1. Cu4Zn5Ga [C2/m]: r2SCAN single-crystal elastic constant C44 40.6 GPa, single-crystal elastic constant C55 30.8 GPa, single-crystal elastic constant C66 54.3 GPa, single-crystal elastic constant C15 -26.4 GPa, single-crystal elastic constant C25 14.7 GPa, single-crystal elastic constant C35 -4.9 GPa
2. Co2Sn3S3 [R-3]: r2SCAN single-crystal elastic constant C11 185 GPa, single-crystal elastic constant C12 49.5 GPa, single-crystal elastic constant C13 60.3 GPa, single-crystal elastic constant C33 183 GPa, single-crystal elastic constant C44 75.7 GPa, single-crystal elastic constant C14 12.8 GPa
3. La3Ir4Al7 [C2/m]: r2SCAN single-crystal elastic constant C44 56.2 GPa, single-crystal elastic constant C55 19.2 GPa, single-crystal elastic constant C66 34.3 GPa, single-crystal elastic constant C15 -4.4 GPa, single-crystal elastic constant C25 4.2 GPa, single-crystal elastic constant C35 0.6 GPa
4. AgBO2 [C2/m]: r2SCAN (remark: elastically unstable) single-crystal elastic constant C11 93.2 GPa, single-crystal elastic constant C12 18.2 GPa, single-crystal elastic constant C13 83.2 GPa, single-crystal elastic constant C22 281 GPa, single-crystal elastic constant C23 21.9 GPa, single-crystal elastic constant C33 155 GPa
5. CaCuCrSe3 [P21/m]: r2SCAN single-crystal elastic constant C11 69.9 GPa, single-crystal elastic constant C12 32.6 GPa, single-crystal elastic constant C13 49.6 GPa, single-crystal elastic constant C22 137 GPa, single-crystal elastic constant C23 35.9 GPa, single-crystal elastic constant C33 105 GPa
6. Sb [Pmma]: r2SCAN+rVV10 single-crystal elastic constant C11 83.3 GPa, single-crystal elastic constant C12 4.3 GPa, single-crystal elastic constant C13 36.1 GPa, single-crystal elastic constant C22 123 GPa, single-crystal elastic constant C23 -15.0 GPa, single-crystal elastic constant C33 51.3 GPa
7. HfCu3Si2 [C2/m]: r2SCAN single-crystal elastic constant C46 8.2 GPa
8. C24H28B2N16O2Sr [P-1]: r2SCAN+rVV10 single-crystal elastic constant C45 -2.2 GPa, single-crystal elastic constant C46 -1.3 GPa, single-crystal elastic constant C56 -4.2 GPa
9. BaSrCu2Sn4 [Amm2]: r2SCAN single-crystal elastic constant C44 30.3 GPa, single-crystal elastic constant C55 41.8 GPa, single-crystal elastic constant C66 33.8 GPa
10. CeZnB5O10 [P21/c]: r2SCAN+U single-crystal elastic constant C11 227 GPa, single-crystal elastic constant C12 107 GPa, single-crystal elastic constant C13 136 GPa, single-crystal elastic constant C22 262 GPa, single-crystal elastic constant C23 123 GPa, single-crystal elastic constant C33 247 GPa
11. Ca2RuP4 [Pbca]: r2SCAN single-crystal elastic constant C44 37.7 GPa, single-crystal elastic constant C55 35.5 GPa, single-crystal elastic constant C66 63.8 GPa
12. Zr5Ru6Sb [Immm]: r2SCAN single-crystal elastic constant C44 79.1 GPa, single-crystal elastic constant C55 90.2 GPa, single-crystal elastic constant C66 78.1 GPa
13. ZnVSiO5 [P-1]: r2SCAN+U single-crystal elastic constant C24 18.6 GPa, single-crystal elastic constant C25 9.8 GPa, single-crystal elastic constant C26 -23.4 GPa, single-crystal elastic constant C34 2.6 GPa, single-crystal elastic constant C35 -12.1 GPa, single-crystal elastic constant C36 4.0 GPa
14. TlAuCl3 [C2/m]: r2SCAN+rVV10 single-crystal elastic constant C46 -2.3 GPa
15. Sn3As2Se6 [P-3]: r2SCAN+rVV10 single-crystal elastic constant C15 -1.0 GPa
16. Zr6MnCu [I4/mmm]: r2SCAN single-crystal elastic constant C11 140 GPa, single-crystal elastic constant C12 69.0 GPa, single-crystal elastic constant C13 80.8 GPa, single-crystal elastic constant C33 119 GPa, single-crystal elastic constant C44 54.5 GPa, single-crystal elastic constant C66 39.1 GPa